compound	method	C-H distance in the transition state (breaking bond) [Å]	H-O distance in the transition state (forming bond) [Å]	magnitude of the transition state's imaginary frequency (rigid slab) [cm-1]	net Bader charge on the adsorbate in the transition state [e]	zero-point correction to the forward barrier [eV]
the reaction cyclo[CH2CHCHCH2CHCHCHCH]* + O* → cyclo[CH2CHCHCHCHCHCHCH]* + OH* on Rh(100)	rev-vdW-DF2	1.33	1.30	1442	-0.81	-0.13